DFT results

Compound  Space group  System  Theory  ⟨d(Cl–Zr)⟩ over 2 Zr neighbors of the defect Cl [Å]
monoclinic ZrO2  P21/c  Cl on O's site, charge +1, at a 3-fold site of O, C1 symmetry  RPBE at r²SCAN's lattice  2.438